Computed values

TiTa5Al2C4 (space group P3m1) was studied in r2SCAN-L, where its density of states within about 0.4 eV of the Fermi level equals 0.291 states/eV per atom. Within r²SCAN, a neutral chromium monovacancy (V_Cr) (site 1 of 2) in orthorhombic CrIr2Rh (space group Amm2, orthorhombic) (supercell of 32 atoms) is found to have a density of states within about 0.4 eV of the Fermi level of 0.916 states/eV per atom, a spin polarisation near the Fermi level of 30.23 %, a net spin moment of the cell of 8.173 μB and a largest spin moment on one atom of 2.458 μB. monoclinic Ge6Si3C (space group Cm, monoclinic) was studied in HSE06, where its density of states within about 0.4 eV of the Fermi level equals 0.036 states/eV per atom. A neutral silicon monovacancy (V_Si) (site 2 of 2) in cubic Fe2AlSi (space group Pm-3m, cubic) (supercell of 32 atoms) was studied in r²SCAN, where its density of states within about 0.4 eV of the Fermi level equals 0.432 states/eV per atom, its spin polarisation near the Fermi level equals -41.09 %, its net spin moment of the cell equals 8.548 μB and its largest spin moment on one atom equals 1.462 μB. Within r2SCAN-L, cubic Sc7In (space group Fm-3m, cubic) (remark: doubtful: the average over energy may be far from the value at the Fermi level itself, and can even change the other way) is found to have a density of states within about 0.4 eV of the Fermi level of 1.539 states/eV per atom. Sb substituting for Sn in La4SnSe3 (space group I4/mmm) (1 in 4) was studied in r²SCAN, where its density of states within about 0.4 eV of the Fermi level equals 0.497 states/eV per atom. A neutral tantalum monovacancy (V_Ta) (site 2 of 3) in cubic ordered Ta0.4375Nb0.5625 (space group Pm-3m, cubic) (supercell of 32 atoms) was studied in optB86b-vdW, where its density of states within about 0.4 eV of the Fermi level equals 1.230 states/eV per atom. Within LDA, a lead-for-aluminum substitution (Pb_Al) in D03-ordered Fe3Al (25% Pb-doped) is found to have a density of states within about 0.4 eV of the Fermi level of 0.972 states/eV per atom, a spin polarisation near the Fermi level of -18.71 %, a net spin moment of the cell of 22.55 μB and a largest spin moment on one atom of 2.452 μB. TaTiP2 (space group Pc) was studied in SOGGA, where its density of states within about 0.4 eV of the Fermi level equals 0.662 states/eV per atom. Within GGA-PBEsol, a lead-for-aluminum substitution (Pb_Al) (site 4 of 4) in tetragonal ScHf2Al9 (space group P4/mmm, tetragonal) (1 in every 36 substituted) is found to have a density of states within about 0.4 eV of the Fermi level of 0.389 states/eV per atom. Within WC, a neutral indium monovacancy (V_In) in tetragonal Mg4In2N (space group I41/amd, tetragonal) (supercell of 28 atoms) is found to have a density of states within about 0.4 eV of the Fermi level of 0.242 states/eV per atom. A neutral magnesium self-interstitial (Mg_i) in tetragonal MgLa5Sc2 (space group I4mm, tetragonal) (supercell of 32 atoms) was studied in HSE06, where its density of states within about 0.4 eV of the Fermi level equals 0.989 states/eV per atom.